First-principles data

r2SCAN run on BaGeAs, film, in (11-20) orientation,, ~9 Å thick, outermost As replaced by Sb finished: calculated band gap = 0.00 eV
LDA run on orthorhombic Ga5N2P3(100) surface (Imm2), thickness t = 7.1 Å finished: electron affinity = 4.20 eV
r2SCAN run on trigonal La6RhSn2 (P31m), neutral H interstitial defect, 27-atom supercell, elemental reference states finished: formation energy = -1.03 eV
r2SCAN run on rhombohedral Y8Si3Te3Se (R-3m), neutral vacancy on the Te sublattice, 30 atoms/cell finished: density of states within about 0.4 eV of the Fermi level = 0.445 states/eV per atom
vdW-DF3-opt1 run on rhombohedral Na5H4F (R-3m), neutral Li interstitial defect, 40-atom supercell, elemental reference states (remark: doubtful: it includes the strain energy of another functional's geometry) finished: formation energy = 2.16 eV
PBEsol+DMFT run on orthorhombic Fe2CoPt3(010) surface (Cmmm), thickness t = 5.7 Å finished: largest lasting moment of a d shell in the paramagnet = 2.928 μB, largest instantaneous moment of a d shell = 3.049 μB
r2SCAN run on Cs3RbBr4F4 (Amm2) finished: elastic Debye temperature = 148.7 K
PBEsol run on BaPtGa3, (100) film, about 11 Å thick, with In for the outermost Ga finished: work function = 3.61 eV
optB88-vdW run on tetragonal Pd5Zn4Al (P4/mmm) (remark: doubtful: it includes the strain energy of another functional's geometry) finished: formation energy = -0.62 eV per atom
PBEsol run on tetragonal TiZrCN (P4mm), B dopant on a C site (next to 5 Ti and 1 Zr), 1 in every 8 substituted finished: substitution energy = 0.79 eV
PBEsol run on tetragonal Pt5AlSi (P4/mmm), neutral vacancy on the Pt sublattice (12-fold site), 28 atoms/cell finished: density of states within about 0.4 eV of the Fermi level = 0.404 states/eV per atom
PBEsol run on BaCeI4 (C2/c), Sr substituting for Ba, 1 in 4 finished: net spin moment of the cell = 5.071 μB, largest spin moment on one atom = 1.081 μB
MS0 run on monoclinic Zr2MoO6 (C2/m) finished: reflectance at 589 nm = 17.94 %, refractive index at 589 nm = 2.462, extinction coefficient at 589 nm = 0.120, refractive index at 193 nm = 2.396, extinction coefficient at 193 nm = 0.952
PBEsol run on Li2YBiTe4 (P2/m), Ti substituting for Bi, 1 in 4 (remark: doubtful) finished: calculated widest gap near the Fermi level = 0.670 eV
optB88-vdW run on orthorhombic LaCu10In (Pmmm) finished: density of states within about 0.4 eV of the Fermi level = 0.409 states/eV per atom
PBEsol run on orthorhombic CdHg3STe3 (Amm2), Cl dopant on a S site, 1 in every 4 substituted finished: substitution energy = -0.16 eV